## amorphous indium gallium zinc oxide with an atomic ratio of In:Ga:Zn = 1:3:2, O atom (bonded to 1 Ga and 2 Zn; 3.24 Å from the defect) at an O vacancy (charge 0; the missing O was bonded to 1 In, 1 Ga and 1 Zn; nearest metals Zn at 1.5 Å, Ga at 1.6 Å, In at 2.5 Å, Ga at 3.1 Å and Ga at 3.1 Å)
LAK on r²SCAN geometries results
remark: such values missed their lab check; a learned potential made the glass; the sign means little, as η is near 1
¹⁷O quadrupole coupling C_Q (eQV_zz/h): -3.38 MHz

## the gas-phase dissociative electron attachment e⁻ + Si(iPr)F2 → Si(iPr)F + F⁻
PBE0-D3(BJ)//ωB97X-D3(BJ) results
remark: not checked against measurements
thermochemical threshold at 0 K: 2.03 eV

## m-HfO2, fluorine on the oxygen site neighboring fluorine on the oxygen site, ground-state configuration in each charge state
DD-r²SCAN results
remark: the pair may not be bound; not checked against measurements
E(0/2+) - E_VBM: 5.71 eV
pressure coefficient of the energy separation from the VBM up to the (+2/0) level: -9 meV/GPa
rate of change with pressure of E_C − E_T for the (+2/0) level: 17 meV/GPa

## single Re atom on free-standing monolayer 1H-MoS2 with a single Mo vacancy
RPBE on r²SCAN+rVV10 geometries results
remark: the same calculation in r2SCAN+rVV10 missed its lab check
ΔE at the most stable site, relative to an adatom on the defect-free sheet: -11.06 eV